NiAl (Pm-3m), step along [010] on the Al-ended (100) surface, unreconstructed, one layer high by RPBE on rescaled PBEsol geometries (remark: not checked against measurements; not converged with the slab's thickness or the k-mesh; the unreconstructed terrace may be unstable against steps; fitted to a few narrow terraces) -> step-step interaction coefficient A (energy per unit length A/w², terrace width w) 653 meV Å
Al (No. 225), surface step with line direction [010] on the (100) plane, unreconstructed, monatomic height by PBEsol (remark: not checked against measurements; not converged with the slab's thickness or the k-mesh; not resolved from the numerical error) -> step-step interaction coefficient A (energy per unit length A/w², terrace width w) -125 meV Å
Rh (No. 225), surface step with line direction [010] on the (100) plane, unreconstructed, monatomic height by RPBE on rescaled PBEsol geometries (remark: not checked against measurements; not resolved from the numerical error) -> step-step interaction coefficient A (energy per unit length A/w², terrace width w) 77 meV Å
Cu (Fm-3m), open step along [11-2] on the (111) surface, unreconstructed, one layer high by r²SCAN+rVV10 on rescaled PBEsol geometries (remark: not checked against measurements; fitted to a few narrow terraces) -> step-step interaction coefficient A (energy per unit length A/w², terrace width w) 133 meV Å
AlRu (No. 221), surface step with line direction [1-11] on the (110) plane, unreconstructed, monatomic height by LDA on rescaled PBEsol geometries (remark: not checked against measurements; not resolved from the numerical error) -> step-step interaction coefficient A (energy per unit length A/w², terrace width w) -12 meV Å
Mo (No. 229), surface step with line direction [001] on the (110) plane, unreconstructed, monatomic height by RPBE on rescaled PBEsol geometries (remark: not checked against measurements; not resolved from the numerical error) -> step-step interaction coefficient A (energy per unit length A/w², terrace width w) -248 meV Å
Ta (Im-3m), step along [001] on the (110) surface, unreconstructed, one layer high by PBEsol (remark: not checked against measurements; not resolved from the numerical error) -> step-step interaction coefficient A (energy per unit length A/w², terrace width w) 303 meV Å
TiN (No. 225), surface step with line direction [010] on the (100) plane, unreconstructed, monatomic height by PBEsol (remark: not checked against measurements; fitted to a few narrow terraces) -> step-step interaction coefficient A (energy per unit length A/w², terrace width w) 852 meV Å